Calculated properties

TaS3 (tantalum trisulfide) (P2_1/m, monoclinic) by r²SCAN+rVV10 → n(Ta 5d) per atom summed over filled states 3.7, n(S 3p) per atom summed over filled states 4.3, occupied S 3p band centre relative to EF -4.52 eV
MnRb6Te4 (P6_3mc, hexagonal) by r²SCAN+rVV10 → n(Rb 4p) per atom summed over filled states 6.0, Rb 4p-band center vs. VBM (occupied states) -11.29 eV, n(Mn 3d) per atom summed over filled states 5.4, Mn 3d-band center vs. VBM (occupied states) -2.59 eV, n(Te 5s) per atom summed over filled states 1.8, Te 5s-band center vs. VBM (occupied states) -9.41 eV
Ba2MnH6P4O16 (P2_1/c, monoclinic) by r²SCAN+U → n(Ba 5p) per atom summed over filled states 6.0, Ba 5p-band center vs. VBM (occupied states) -11.37 eV, n(Mn 3d) per atom summed over filled states 5.1, Mn 3d-band center vs. VBM (occupied states) -1.72 eV, n(H 1s) per atom summed over filled states 0.4, H 1s-band center vs. VBM (occupied states) -8.88 eV
Fe4ZrSc2Ge4 (Immm, orthorhombic) by DFT (r2SCAN) → n(Sc 3d) per atom summed over filled states 2.0, occupied Sc 3d band centre relative to EF -2.10 eV, n(Zr 4d) per atom summed over filled states 3.1, occupied Zr 4d band centre relative to EF -2.36 eV, n(Fe 3d) per atom summed over filled states 6.8, occupied Fe 3d band centre relative to EF -2.64 eV
C18H12N2O2 (P-1, triclinic) by r²SCAN+rVV10 → n(C 2p) per atom summed over filled states 2.7, C 2p-band center vs. VBM (occupied states) -5.55 eV, n(H 1s) per atom summed over filled states 0.6, H 1s-band center vs. VBM (occupied states) -6.73 eV, n(O 2p) per atom summed over filled states 4.6, O 2p-band center vs. VBM (occupied states) -4.23 eV
In2Pt2Sr (C2/m, monoclinic) by DFT (r2SCAN) → n(Pt 5d) per atom summed over filled states 9.2, occupied Pt 5d band centre relative to EF -3.11 eV, n(In 5s) per atom summed over filled states 1.3, occupied In 5s band centre relative to EF -5.91 eV, n(In 5p) per atom summed over filled states 2.2, occupied In 5p band centre relative to EF -3.06 eV
La4GeSi (Pmmn, orthorhombic) by DFT (r2SCAN) → n(Ge 4p) per atom summed over filled states 2.9, occupied Ge 4p band centre relative to EF -1.89 eV, n(Si 3p) per atom summed over filled states 2.8, occupied Si 3p band centre relative to EF -1.96 eV
Ga4Ir2RuSr (R-3m, rhombohedral) by DFT (r2SCAN) → n(Ga 4p) per atom summed over filled states 2.2, occupied Ga 4p band centre relative to EF -3.51 eV
Zn2Ir2Co2TaTi (P-4m2, tetragonal) by DFT (r2SCAN) → n(Ir 5d) per atom summed over filled states 8.1, occupied Ir 5d band centre relative to EF -3.29 eV, n(Zn 3d) per atom summed over filled states 9.9, occupied Zn 3d band centre relative to EF -7.18 eV
dolomite-type BaSnB2O6 by DFT (r2SCAN) → n(B 2p) per atom summed over filled states 1.0, B 2p-band center vs. VBM (occupied states) -4.07 eV, n(O 2p) per atom summed over filled states 5.0, O 2p-band center vs. VBM (occupied states) -2.43 eV
Zn2Li8Ge3 (R-3c, rhombohedral) by DFT (r2SCAN) → n(Zn 3d) per atom summed over filled states 10, occupied Zn 3d band centre relative to EF -7.68 eV, n(Ge 4s) per atom summed over filled states 1.6, occupied Ge 4s band centre relative to EF -8.58 eV, n(Ge 4p) per atom summed over filled states 4.3, occupied Ge 4p band centre relative to EF -2.31 eV
Ga2Ir2Co2FeTi (P-4m2, tetragonal) by DFT (r2SCAN) → n(Ir 5d) per atom summed over filled states 8.1, occupied Ir 5d band centre relative to EF -3.58 eV, n(Ga 4s) per atom summed over filled states 1.2, occupied Ga 4s band centre relative to EF -8.08 eV, n(Ga 4p) per atom summed over filled states 2.6, occupied Ga 4p band centre relative to EF -4.34 eV
LiCs2H3 (Cmcm, orthorhombic) by DFT (r2SCAN) → n(Cs 5p) per atom summed over filled states 6.0, Cs 5p-band center vs. VBM (occupied states) -8.04 eV, n(H 1s) per atom summed over filled states 1.6, H 1s-band center vs. VBM (occupied states) -0.52 eV
CsK2Sb (cesium potassium antimonide) (Fm-3m, cubic) by r²SCAN+rVV10 → n(Cs 5p) per atom summed over filled states 6.0, Cs 5p-band center vs. VBM (occupied states) -10.06 eV, n(K 3p) per atom summed over filled states 6.0, K 3p-band center vs. VBM (occupied states) -14.86 eV, n(Sb 5s) per atom summed over filled states 1.8, Sb 5s-band center vs. VBM (occupied states) -7.23 eV
CrScLa2Se6 (P2_1/c, monoclinic) by DFT (r2SCAN) → n(La 5d) per atom summed over filled states 1.7, n(La 4f) per atom summed over filled states 0.2, La 4f-band center vs. VBM (occupied states) -1.53 eV, n(Sc 3d) per atom summed over filled states 1.7, n(Cr 3d) per atom summed over filled states 4.7, Cr 3d-band center vs. VBM (occupied states) -2.33 eV
Cu2TeSeS2 (Cmc2_1, orthorhombic) by DFT (r2SCAN) → n(Cu 3d) per atom summed over filled states 9.7, Cu 3d-band center vs. VBM (occupied states) -2.39 eV, n(Te 5s) per atom summed over filled states 1.9, Te 5s-band center vs. VBM (occupied states) -12.45 eV, n(Te 5p) per atom summed over filled states 3.4, n(Se 4p) per atom summed over filled states 4.6